- BiTeSe₃ [No. 11], (111) surface plane: r²SCAN+rVV10 (remark: perhaps lowered by a distortion) surface energy σ 0.2 J m-2
- Hf₂TcAl [No. 225], (110) surface plane: r2SCAN surface energy σ 1.9 J m-2
- MoPd₇ [No. 225], (311) surface plane: r2SCAN surface energy σ 1.8 J m-2
- Cu2BeSnS4 [I-42m], (001) surface: r2SCAN (remark: may be polar) surface energy σ 1.3 J m-2
- Cu₂InAlS₄ [No. 82], (101) surface plane: r2SCAN surface energy σ 0.5 J m-2
- YAgPb [P-62m], (30-31) surface: r2SCAN surface energy σ 1.0 J m-2
- Lu₃Se₂S₂ [No. 12], (201) surface plane: r²SCAN+rVV10 surface energy σ 0.7 J m-2
- elpasolite K₂LiInF₆, (210) surface plane: r2SCAN surface energy σ 0.5 J m-2